Computed values

According to DFT-PBEsol, orthorhombic HfSn₃Zr₄C₂ (space group Fmmm, #69) (remark: without LO-TO splitting) has a top zone-centre optical mode of 585 cm-1.
At the hybrid DFT (HSE06) level, orthorhombic GeSi₃ (space group Pmma, #51) (uniaxial strain ε = +2% along [100]) shows a calculated minimum vertical band gap of 0.918 eV.
At the MS2 level, tetragonal CaZnAgSi₂ (space group I4̄m2, #119) (remark: doubtful: it includes the strain energy of another functional's geometry) shows an E_f of -0.2 eV atom⁻¹.
At the PET-OMat-S (machine-learned potential) level, MoWO5 (space group I4mm) (remark: without LO-TO splitting) shows a top zone-centre optical mode of 936 cm-1.